{"compound": "LiMgPdSn", "space_group": "F-43m", "method": "DFT (LDA)", "remark": "doubtful: it includes the strain energy of another functional's geometry", "E_form [eV atom⁻¹]": -0.6}
{"compound": "Hf3Cu2Al7", "space_group": "C2/m", "system": "point defect Ag_Cu, 1 in every 6 substituted", "method": "DFT-r2SCAN", "substitutional energy [eV]": 0.8}